Within r2SCAN, Cd2GeSiSb4 (I-4) is found to have a mean atomic volume of 31.0 Å³/atom. Within PET-OMat-S (machine-learned potential), tetragonal NbW2Pd3 (P4/mmm) is found to have a mean atomic volume of 15.7 Å³/atom.